First-principles data

formula, space group, system, theory, remark, result
cadmium zinc sulfide (CdZn5S6), Cm, -, DFT-PBE, -, shortest distance from S to its first shell of neighbours 2.331 Å; longest distance from S to its first shell of neighbours 2.540 Å
GeBiGaS4, I-4m2, at 1.5 GPa, DFT-PBE, doubtful, shortest distance from S to its first shell of neighbours 2.376 Å
Pb8S7Se, P2/m, -, DFT-r2SCAN, -, shortest distance from S to its first shell of neighbours 2.978 Å; longest distance from S to its first shell of neighbours 3.012 Å
HfPtS2Te2, Pm, -, rev-vdW-DF2, -, shortest distance from S to its first shell of neighbours 2.477 Å; longest distance from S to its first shell of neighbours 2.615 Å
Li3V3S5Se, Cm, -, DFT-PBEsol, -, shortest distance from S to its first shell of neighbours 2.229 Å; longest distance from S to its first shell of neighbours 2.660 Å
Ge2Sb2S5, Cm, -, DFT-r2SCAN, -, shortest distance from S to its first shell of neighbours 2.376 Å; longest distance from S to its first shell of neighbours 3.301 Å
NiCuSe2S2, P2/m, -, DFT-PBEsol, -, shortest distance from S to its first shell of neighbours 2.107 Å; longest distance from S to its first shell of neighbours 2.500 Å